Formula & Case & Theory & Remark & lg(k$_{fwd}$/s⁻¹) at 200 °C & lg(k$_{fwd}$/s⁻¹) at 300 °C & lg(k$_{fwd}$/s⁻¹) at 400 °C \\
\hline
formation of Ir(CH$_{2}$CHCH$_{2}$)(CO)$_{2}$* and CO* from Ir(CH$_{2}$CHCH$_{2}$)(CO)$_{3}$* on iridium (211) precovered with NH at an areal density of 7.7 × 10¹⁴ cm⁻² & 1.82 nm² cell & harmonic transition-state theory on r²SCAN+rVV10//rev-vdW-DF2 & the same calculation in rev-vdW-DF2 missed its lab check on clean surfaces' barriers; an adsorbed state may be short-lived; it may split as it lands; may be too fast, as any rise to the separated fragments isn't counted & 12.7 & 12.7 & 12.7 \\